Task: estimate the r²SCAN result for a neutral La vacancy defect (VLa) in LaCoAs2 (P4/nmm, tetragonal) (32-atom supercell).
Answer: DOS near E_F (about ±0.4 eV) 0.555 states/eV per atom, spin polarisation of the electronic states near the Fermi level 5.86 %, net spin magnetization integrated over the cell 6.635 μ_B and largest on-site spin moment 0.870 μ_B

Task: estimate the optB86b-vdW result for substitutional Hf on the Mo site (HfMo) in MoAl5 (P6322, hexagonal) (on 1 of 8 sublattice sites).
Answer: DOS near E_F (about ±0.4 eV) 0.245 states/eV per atom

Q: What does MACE-MPA-0 (machine-learned potential) give for Sc2SbSe (R-3m) (remark: without LO-TO splitting)?
A: The ω_max(Γ) is 182 1/cm.

Task: estimate the PBEsol result for a neutral Co vacancy defect (Va_Co) (site 7 of 7) in V3Co13 (Amm2, orthorhombic) (32-atom supercell) (remark: doubtful).
Answer: average outward displacement of the defect's nearest neighbors -0.038 Å and maximum host-atom displacement 0.181 Å

Task: estimate the PBEsol+DMFT result for L12 TiAl3 (Pm-3m, cubic).
Answer: largest persistent d-electron local moment in the paramagnet 0.175 μ_B and maximum equal-time d-shell moment 1.654 μ_B

Q: What does r²SCAN give for a neutral Ag-on-In antisite (AgIn) in AgInBi (F-43m, cubic) (24 atoms per supercell, pure elements as reference) (remark: doubtful)?
A: The E_form is 0.24 eV.

Q: What does vdW-DF2 give for Ca3Pt4Zn7 (P-1, triclinic)?
A: The DOS near E_F (about ±0.4 eV) is 0.380 states/eV per atom.

Q: What does HLE17 give for Rb2CoI4 (P21/m, monoclinic)?
A: The largest on-site spin moment is 2.393 μ_B.

Q: What does BEEF-vdW give for Ga substituting for Al in Cu7Al (Fm-3m) (1 in 4)?
A: The DOS near E_F (about ±0.4 eV) is 0.285 states/eV per atom.

Q: What does HISS give for the (010) facet of CdZn2Se3 (Cc, monoclinic) (film thickness 6.1 Å)?
A: The E_vac − E_VBM is 6.45 eV.

Q: What does HSE12s give for the (100) facet of Pt7Ag5 (P2/m, monoclinic) (film thickness 5.9 Å)?
A: The work function Φ is 5.16 eV.

Task: estimate the AM05 result for the (110) facet of CoPt4Ni (P4/mmm, tetragonal) (film thickness 3.8 Å).
Answer: total magnetic moment per atom 0.65 Bohr magnetons per atom